Simulation summary

r2SCAN ΔSCF on r2SCAN+rVV10 geometries predicts that a surface Zr atom (bonded to 6 O and H, and to C of the adsorbate; 1.3 Å below the adsorbate-free surface's top heavy atom) beside intact adsorbed InMe3 on hydroxylated m-ZrO2(-111) slab with 4.5 bridge-bonded OH per nm² of surface (adsorbed at a surface density of 0.75 × 10¹⁴ per cm²) (remark: its lab check passed, but had no case like this; its calibration, in a metal, may not carry over; a bond of the surface opens; less sure for a transition metal in a compound) has a Zr 3d5/2 core ionization energy (relative to the vacuum level of the surface with no adsorbate, calibrated using one experimental peak) of 186.41 eV.